{"formula": "Fe3Ga2Ge", "sg": "P6/mmm", "case": "(20-21) surface", "xc": "DFT (r2SCAN)", "vacuum work function [eV]": 4.49}
{"formula": "Ti2V3H", "sg": "I-4m2", "case": "(110) surface", "xc": "DFT (r2SCAN)", "vacuum work function [eV]": 4.00}
{"formula": "Mo2O3", "sg": "P4/mbm", "case": "(1 0 0) surface", "xc": "DFT (r2SCAN)", "vacuum work function [eV]": 5.66}
{"formula": "La3Fe4Sn13", "sg": "Pm-3n", "case": "(1 1 0) surface", "xc": "DFT (r2SCAN)", "vacuum work function [eV]": 3.96}
{"formula": "LaHg2", "sg": "P6/mmm", "case": "(0001) surface", "xc": "DFT (r2SCAN)", "vacuum work function [eV]": 2.72}
{"formula": "Nb4As3", "sg": "Cmcm", "case": "(0 1 0) surface", "xc": "DFT (r2SCAN)", "vacuum work function [eV]": 4.21}
{"formula": "Ni2Pd13", "sg": "P-1", "case": "(1 1 -2) surface", "xc": "DFT (r2SCAN)", "vacuum work function [eV]": 5.06}
{"formula": "YOsAl", "sg": "Imma", "case": "(1 0 0) surface", "xc": "DFT (r2SCAN)", "vacuum work function [eV]": 3.78}
{"formula": "LiCa6Ni5N6", "sg": "P2/m", "case": "(110) surface", "xc": "DFT-PBEsol", "vacuum work function [eV]": 2.68}
{"formula": "LiTa3N4", "sg": "Pmma", "case": "(2 0 1) surface", "xc": "DFT (r2SCAN)", "vacuum work function [eV]": 3.23}
{"formula": "Ti6Mo2Ge", "sg": "R-3", "case": "(10-10) surface", "xc": "DFT (r2SCAN)", "vacuum work function [eV]": 4.08}
{"formula": "CaSc3O5", "sg": "Cmcm", "case": "(012) surface", "xc": "DFT (r2SCAN)", "vacuum work function [eV]": 3.68}
{"formula": "CoPd3S", "sg": "R-3c", "case": "(11-20) surface", "xc": "DFT (r2SCAN)", "vacuum work function [eV]": 5.01}
{"formula": "CoIr", "sg": "I4_1/amd", "case": "(2 1 3) surface", "xc": "DFT (r2SCAN)", "vacuum work function [eV]": 4.88}
{"formula": "Mn2GeC", "sg": "P6_3/mmc", "case": "(10-10) surface", "xc": "DFT (r2SCAN)", "vacuum work function [eV]": 4.27}
{"formula": "Y6Rh5Cu", "sg": "Cmmm", "case": "(0 1 0) surface, another termination", "xc": "DFT (r2SCAN)", "vacuum work function [eV]": 3.42}
{"formula": "CoRhIn2", "sg": "Fm-3m", "case": "(111) surface", "xc": "DFT (r2SCAN)", "vacuum work function [eV]": 4.23}
{"formula": "Co2Ni", "sg": "P-3m1", "case": "(10-10) surface", "xc": "r2SCAN+rVV10", "vacuum work function [eV]": 4.71}
{"formula": "Co2Si3", "sg": "P-3m1", "case": "(0001) surface, non-spin-polarized", "xc": "DFT (r2SCAN)", "vacuum work function [eV]": 4.76}
{"formula": "ZrWN2", "sg": "Pnma", "case": "(1 0 3) surface", "xc": "DFT (r2SCAN)", "vacuum work function [eV]": 3.87}
{"formula": "CrRu4Ga3", "sg": "I4/mmm", "case": "(001) surface", "xc": "DFT (r2SCAN)", "vacuum work function [eV]": 4.49}
{"formula": "MnIr3Ga2", "sg": "P-3m1", "case": "(10-12) surface", "xc": "DFT (r2SCAN)", "vacuum work function [eV]": 4.98}
{"formula": "Zr4IrSi4", "sg": "C2/m", "case": "(0 0 1) surface", "xc": "DFT (r2SCAN)", "vacuum work function [eV]": 3.79}
{"formula": "Zr4CoPd4Pb4", "sg": "P-42m", "case": "(001) surface", "xc": "DFT (r2SCAN)", "vacuum work function [eV]": 4.02}
{"formula": "Zr2Nb2C3", "sg": "C2/m", "case": "(1 0 1) surface", "xc": "DFT (r2SCAN)", "vacuum work function [eV]": 3.64}
{"formula": "CaFe2Si2", "sg": "I4/mmm", "case": "(1 0 4) surface", "xc": "DFT (r2SCAN)", "vacuum work function [eV]": 3.54}
{"formula": "ErCrCoSi2", "sg": "P4/nmm", "case": "(2 0 1) surface", "xc": "DFT (r2SCAN)", "vacuum work function [eV]": 3.80}
{"formula": "Cr3Mn2", "sg": "I4/mmm", "case": "(1 0 5) surface", "xc": "r2SCAN+rVV10", "vacuum work function [eV]": 4.81}
{"formula": "MnGe", "sg": "P213", "case": "(201) surface", "xc": "DFT-PBEsol", "vacuum work function [eV]": 4.55}
{"formula": "Zr4O", "sg": "Cmce", "case": "(1 3 1) surface", "xc": "DFT (r2SCAN)", "vacuum work function [eV]": 3.43}
{"formula": "L21 Co2TiSi", "case": "(2 1 1) surface", "xc": "DFT (r2SCAN)", "vacuum work function [eV]": 3.88}
{"formula": "Nd(CO3)2", "sg": "C2/c", "case": "(001) surface", "xc": "DFT (r2SCAN)", "vacuum work function [eV]": 7.64}